## Rb5Cl3Br2 [Immm]
GGA-PBEsol results
cell volume per atom: 37.1 A^3/atom

## SnGeSiN4 [Pm], [010], [001] shear strain component = +5.4%
GGA-PBE results
average nearest-neighbor distance ⟨dNN⟩: 1.817 Å
shortest Si–X distance (X in the first shell): 1.716 Å
longest Si–X distance (X = first-shell neighbor): 1.827 Å